Formula; Case; Functional; Nearest surface Ir distance from adsorbate Si [Å]; Nearest surface Ir distance from adsorbate H [Å]; d_C–H of the adsorbed species [Å]; d_C–Si of the adsorbed species [Å]; Longest silicon-hydrogen bond length in the adsorbate [Å]
SiH2CH3 adsorbed on Si-terminated IrSi(011) (axes b < a < c) precovered with 2.5 CH2CHCH2 per nm²; 1.57 nm² cell; rev-vdW-DF2; 2.35; 1.70; 1.10; 1.88; 1.78